AlV3W2 in #123 was studied in PET-OMat-S (machine-learned potential), where its elastic constant C44 equals 68.06 GPa, its Poisson's ratio (Hill average) equals 0.324, its longitudinal speed of sound in a polycrystal equals 5.312 km/s, its transverse speed of sound in a polycrystal equals 2.708 km/s and its elastic Debye temperature equals 369.1 K.

Co4NiS8V in #160 (+1% biaxial strain in the (0001) plane) was studied in r2SCAN meta-GGA, where its lattice constant a equals 6.863 Å, its lattice constant c equals 15.68 Å, its density equals 4.686 g/cm³, its mean distance to the nearest neighbour equals 2.207 Å, its shortest distance from Ni to its first shell of neighbours equals 2.122 Å and its longest distance from Ni to its first shell of neighbours equals 2.160 Å.

Within WC, Al2Mg3P4 in #15 (at 6 GPa) is found to have a calculated band gap of 1.12 eV.

SSeW in #187 (-0.5% biaxial strain in the (0001) plane) was studied in GLLB-SC (remark: doubtful), where its hole mass (harmonic mean over directions) equals 0.789 m_e.

Au9Cu2Mn in #123 was studied in DFT (PBEsol), where its net moment equals 0.37 μB per atom.

CdLi2Se2SiTe2 in #42 was studied in DFT (PBEsol), where its shear modulus (Hill average) equals 12.26 GPa, its Young's modulus (Hill average) equals 32.71 GPa, its Poisson's ratio (Hill average) equals 0.334, its longitudinal speed of sound in a polycrystal equals 3.322 km/s and its transverse speed of sound in a polycrystal equals 1.659 km/s.

Bi4Cu3La3 in #220 was studied in HSE06 hybrid DFT, where its calculated band gap equals 0.54 eV.

Al2N2NbV3 in #156 (+3% biaxial strain in the (11-20) plane) was studied in PET-OMat-S (machine-learned potential), where its energy relative to the unstrained cell equals 21.45 meV/atom and its mean in-plane stress, positive in tension equals 8.928 GPa.

Al3GaOs2 in #5 was studied in WC, where its hole mass (harmonic mean over directions) equals 0.187 m_e.

AuIr5 in #123 was studied in PET-OMAD-S (machine-learned potential), where its energy of formation equals 0.11 eV per atom.

Ge4Pt in #152 was studied in BEEF-vdW, where its volume equals 19.1 Å³ per atom.

Ba4Ge9Sn3 in #8 (-0.8% uniaxial strain along [001]) was studied in HSE06 hybrid DFT, where its calculated band gap equals 0.00 eV.

SnI3 in R-3 was studied in revPBE0, where its calculated smallest direct gap equals 3.413 eV.

Within SG4, Sc4PtNi2Al in R-3m is found to have a density of states within about 0.2 eV of the Fermi level of 0.690 states/eV per atom.

Within DFT (PBEsol), Fe5Pt2Rh in #139 (-1% biaxial strain in the (001) plane) is found to have a strain normal to the (001) plane of 1.124 %.

Within SOGGA11, Cr2Se2Te2Ti in #8 is found to have a density of states within about 0.2 eV of the Fermi level of 0.614 states/eV per atom, a spin polarisation near the Fermi level of 37.14 % and a largest spin moment on one atom of 3.093 μB.

Ru6Cd5P in Immm (at 5 GPa) was studied in MACE-MPA-0 (machine-learned potential), where its volume equals 16.0 Å³ per atom.

Within rVV10, Br3CF3Ge in #12 (at 4 GPa) is found to have a mean electron mass of 1.35 electron masses.

Within DFT (PBEsol), monoclinic Ba2BiO6Ta (-4.5% uniaxial strain along [010], other dimensions held) (remark: doubtful) is found to have a hole mass (harmonic mean over directions) of 0.422 m_e.

Be4Mg2Se3Te3 in #156 was studied in HSE06 hybrid DFT, where its density equals 4.277 g/cm³, its mean distance to the nearest neighbour equals 2.376 Å, its lattice constant a equals 3.979 Å, its lattice constant c equals 19.95 Å and its mean distance from the Mg site to its 4 nearest neighbours equals 2.608 Å.

AlNi6Te2 in #107 (+3% uniaxial strain along [001]) was studied in vdW-DF, where its density of states within about 0.2 eV of the Fermi level equals 0.592 states/eV per atom.

Ge2Pb3Sn in #119 (-1.5% biaxial strain in the (001) plane) was studied in DFT (PBEsol), where its density of states within about 0.2 eV of the Fermi level equals 0.266 states/eV per atom, its energy relative to the unstrained cell equals 1.803 meV/atom and its mean in-plane stress, positive in tension equals -0.581 GPa.

Within rigid-ion Morse (force field), Li14Mn2O9 in #147 is found to have a volume of 9.5 Å³ per atom.

Ca2Rh3Zn in #166 (+1% uniaxial strain along [0001]) was studied in r2SCAN meta-GGA, where its density of states within about 0.2 eV of the Fermi level equals 0.810 states/eV per atom, its energy relative to the unstrained cell equals 0.891 meV/atom and its uniaxial stress, positive in tension equals 1.552 GPa.

Bi2Ni8P in #71 was studied in PET-OMat-S (machine-learned potential), where its volume equals 13.8 Å³ per atom.

Within PBEsol+SOC, CsF6U in #148 is found to have a largest spin moment on one atom of 0.839 μB and a largest orbital moment on one atom, in size of 0.939 μB.

Cd2Hg3S6Zn in #156 was studied in DFT (PBEsol), where its shear modulus (Hill average) equals 17.53 GPa, its Young's modulus (Hill average) equals 48.07 GPa, its elastic constant C11 equals 83.78 GPa, its elastic constant C12 equals 51.49 GPa, its elastic constant C13 equals 46.00 GPa and its elastic constant C33 equals 106.1 GPa.

Within SevenNet-l3i5 (machine-learned potential), Ag2LaO4 in #88 is found to have an energy of formation of -1.35 eV per atom.

Within r2SCAN meta-GGA, Au2CdGeTe4 in Pmm2 is found to have a volume of 31.7 Å³ per atom.

Within DFT (PBEsol), TmCsTe2 in R-3m is found to have a calculated band gap of 0.00 eV.

Within EV93, CS2 in #60 (at 1 GPa) (remark: doubtful) is found to have a mean electron mass of 1.43 electron masses.

Within rev-vdW-DF2, S2Se2TiZr in #12 is found to have a volume of 22.2 Å³ per atom.